Computed values

HfZrTi2Si8 (Pmm2, #25), Lu incorporated on the Zr sublattice (Lu_Zr), substitution level 1/4 by r²SCAN+SOC → electronic DOS in a window of about ±0.4 eV centered on the Fermi energy 0.233 states/eV per atom
VIr6Rh (P4/mmm, #123), W incorporated on the vanadium sublattice (W_V), substitution level 1/4 by vdW-DF-C09 → electronic DOS in a window of about ±0.4 eV centered on the Fermi energy 0.936 states/eV per atom
MoRh2 (Cmcm, #63), neutral Rh-on-Mo antisite (Rh_Mo), 36 atoms per supercell by r²SCAN → electronic DOS in a window of about ±0.4 eV centered on the Fermi energy 0.756 states/eV per atom
MnFe4B2P (Fmmm, #69), Re incorporated on the Mn sublattice (Re_Mn), substitution level 1/4 by HISS → electronic DOS in a window of about ±0.4 eV centered on the Fermi energy 0.266 states/eV per atom, spin polarization near the Fermi level -11.02 %, net magnetic moment of the simulation cell (spin only) 48.75 Bohr magnetons, maximum atom-resolved spin moment 3.272 Bohr magnetons
CaPdGa2Ge (I4mm, #107) by HSE06 → electronic DOS in a window of about ±0.4 eV centered on the Fermi energy 0.248 states/eV per atom
Mg2Sc3Ag3 (P-1), neutral Ag-on-Mg antisite, 32-atom cell by PBEsol (remark: doubtful: it relaxed to a cell whose proportions differ from the given one's by over 8%) → electronic DOS in a window of about ±0.4 eV centered on the Fermi energy 0.871 states/eV per atom
LaNiSiN (P4/nmm, #129), P incorporated on the N sublattice (P_N), substitution level 1/8 by r²SCAN → electronic DOS in a window of about ±0.4 eV centered on the Fermi energy 0.456 states/eV per atom
Ca2Pt3PdSi4 (C222, #21), neutral interstitial Si (Si_i), 30 atoms per supercell by PBEsol → electronic DOS in a window of about ±0.4 eV centered on the Fermi energy 0.372 states/eV per atom
CrNiP (P-62m, #189) by HSE06 → electronic DOS in a window of about ±0.4 eV centered on the Fermi energy 0.196 states/eV per atom, spin polarization near the Fermi level 25.26 %, maximum atom-resolved spin moment 3.112 Bohr magnetons
Nb4O5 (P4_2/nmc, #137) by PBEsol → electronic DOS in a window of about ±0.4 eV centered on the Fermi energy 0.310 states/eV per atom
ZrTaIr6 (P4/mmm) by rMS-RPBEl → electronic DOS in a window of about ±0.4 eV centered on the Fermi energy 0.549 states/eV per atom
ScPdAg (I4mm, #107), Pt incorporated on the Pd sublattice (Pt_Pd), substitution level 1/9 by r²SCAN → electronic DOS in a window of about ±0.4 eV centered on the Fermi energy 0.509 states/eV per atom
Hf2NbSnS8 (P2/m, #10), P incorporated on the S sublattice (P_S) (next to 1 Hf and 2 Sn), substitution level 1/16 by rVV10 → electronic DOS in a window of about ±0.4 eV centered on the Fermi energy 0.235 states/eV per atom
B19 TiPt by TM → electronic DOS in a window of about ±0.4 eV centered on the Fermi energy 0.991 states/eV per atom
TiVNi2SiGe3 (C2/m, #12) by LDA → electronic DOS in a window of about ±0.4 eV centered on the Fermi energy 0.653 states/eV per atom
Y3NiAl3 (P-1), neutral Ni interstitial, 28-atom cell by optB88-vdW → electronic DOS in a window of about ±0.4 eV centered on the Fermi energy 0.864 states/eV per atom
LaCr4Se8 (R-3m, #166), neutral interstitial H (H_i), 26 atoms per supercell by r²SCAN → electronic DOS in a window of about ±0.4 eV centered on the Fermi energy 0.222 states/eV per atom, spin polarization near the Fermi level 80.73 %, net magnetic moment of the simulation cell (spin only) 23.04 Bohr magnetons, maximum atom-resolved spin moment 3.084 Bohr magnetons
LaAuCu4 (F-43m, #216), neutral Cu-on-Au antisite (Cu_Au), 24 atoms per supercell by LDA → electronic DOS in a window of about ±0.4 eV centered on the Fermi energy 0.466 states/eV per atom
Cu3AsSe4 (I-42m), Bi substituting for Se, 1 in 16 by SOGGA → electronic DOS in a window of about ±0.4 eV centered on the Fermi energy 0.397 states/eV per atom
Ca2AgCu4As3 (C222, #21), Te incorporated on the As sublattice (Te_As) (4-fold site), substitution level 1/9 by HSE06 → electronic DOS in a window of about ±0.4 eV centered on the Fermi energy 0.213 states/eV per atom
Nb3S4 (P6_3/m, #176), Fe incorporated on the Nb sublattice (Fe_Nb), 8.33% Fe substitution by PBEsol → electronic DOS in a window of about ±0.4 eV centered on the Fermi energy 0.405 states/eV per atom, spin polarization near the Fermi level 0.30 %, net magnetic moment of the simulation cell (spin only) 2.085 Bohr magnetons, maximum atom-resolved spin moment 2.272 Bohr magnetons
CuTiZrS4 (Imma, #74) by PBEsol → electronic DOS in a window of about ±0.4 eV centered on the Fermi energy 0.448 states/eV per atom
LaPtAs (P63/mmc), P substituting for As, 1 in 12 by rev-vdW-DF2 → electronic DOS in a window of about ±0.4 eV centered on the Fermi energy 0.345 states/eV per atom
Ba3Au3Ag2 (Cmcm, #63) by r²SCAN+D3(BJ)-ATM → electronic DOS in a window of about ±0.4 eV centered on the Fermi energy 0.419 states/eV per atom